With PBEsol, we obtain for Al2 Cu1 Ir2 Ti1 (space group P4mm) a density of states within about 0.4 eV of the Fermi level of 0.819 states/eV per atom.

With r2SCAN+SOC, we obtain for N8 Ti3 Y5 (space group R-3m) (on the lattice of Y5Zr3N8) a density of states within about 0.4 eV of the Fermi level of 0.323 states/eV per atom.

Calculations on Cl7 In1 Se1 (space group P1) with rev-vdW-DF2 yield a volume of 28.3 Å³ per atom.

With r2SCAN, we obtain for MgCo2B2 (space group I4/mmm) a density of states within about 0.2 eV of the Fermi level of 0.234 states/eV per atom, a shear modulus (Hill average) of 117.4 GPa, a Young's modulus (Hill average) of 292.8 GPa, an elastic constant C11 of 321.2 GPa, an elastic constant C12 of 155.0 GPa and an elastic constant C13 of 117.3 GPa.

With r2SCAN, we obtain for As2 Be4 Na1 P1 (space group C2/m) (remark: doubtful) a mean electron mass of 0.35 electron masses.

With r2SCAN, we obtain for Co4 Fe1 Ni5 (space group P4/mmm) a volume of 11.0 Å³ per atom.

Calculations on C1 Te2 (space group Pa-3) with LDA yield a calculated band gap of 0.00 eV.

With PET-MAD-S 1.6 (machine-learned potential), we obtain for Hf1 Pt3 Zn2 (space group P4/mmm) (remark: doubtful: it relaxed to a cell whose proportions differ from the given one's by over 8%) a volume of 15.4 Å³ per atom.

With PBEsol, we obtain for I2 Li5 N1 (space group Immm) an energy of formation of -0.93 eV per atom.

Calculations on ordered W0.75Mo0.25S2 (space group Imm2) with r2SCAN+rVV10 (remark: doubtful) yield a mean electron mass of 0.58 electron masses.

Calculations on Sc1 Sn6 Y1 (space group P4/mmm) with r2SCAN yield a density of states within about 0.2 eV of the Fermi level of 0.544 states/eV per atom.

With HSE06+D3, we obtain for ordered In0.875Ga0.125Se0.625S0.375 (space group P3m1) (at 4.5 GPa) a change in volume of -11.84 %.

Calculations on Hf6MnAsP (space group P-6) (spins alternating (10-10) planes) with optPBE-vdW (remark: doubtful) yield a net moment of 0.00 μB per atom.

With r2SCAN, we obtain for Hg1 Pb1 Se2 (space group P4/mmm) (on the lattice of PbHgTe2) a density of states within about 0.2 eV of the Fermi level of 0.527 states/eV per atom.

With r2SCAN+D3(BJ), we obtain for H1 S1 Sc1 Se1 (space group Cmc2_1) (+1% biaxial strain in the (010) plane) a volume of 21.8 Å³ per atom.

With LDA, we obtain for Nb2 Se8 Ti1 W1 (space group Pmm2) a density of states within about 0.4 eV of the Fermi level of 0.601 states/eV per atom and a largest spin moment on one atom of 0.000 μB.

With HISS, we obtain for NpI3 (space group P63/m) (remark: not the ground state) a net moment of 1.00 μB per atom.

Calculations on Bi1 Lu1 O6 Sr2 (space group C2/m) with r2SCAN (remark: doubtful) yield a hole mass (harmonic mean over directions) of 1.279 m_e.

With PBEsol, we obtain for Co1 Te5 (space group Cmmm) an energy of formation of 0.02 eV per atom.

With PBEsol+DMFT, we obtain for Au2 Bi2 Co1 Cu1 (space group C2/m) a largest lasting moment of a d shell in the paramagnet of 0.772 μB, a largest instantaneous moment of a d shell of 1.535 μB and a mass enhancement of the quasiparticles of 2.002.

With PBEsol, we obtain for InYAl2N4 (space group P3m1) (-1.5% biaxial strain in the (0001) plane) (remark: without LO-TO splitting) a top optical phonon of 784 cm⁻¹.

With PBEsol+DMFT, we obtain for TiCoIrCu (space group P4222) a largest lasting moment of a d shell in the paramagnet of 0.526 μB, a largest instantaneous moment of a d shell of 1.578 μB and a mass enhancement of the quasiparticles of 1.575.

With rev-vdW-DF2, we obtain for Hg2SO4 (space group P2/c) (-2.4% uniaxial strain along [010], other dimensions held) an energy relative to the unstrained cell of 1.847 meV/atom and a uniaxial stress, positive in tension of -1.085 GPa.

With optB88-vdW, we obtain for B2 W0.5Mo0.5 (+2% biaxial strain in the (001) plane, other dimensions held) a calculated band gap of 0.00 eV.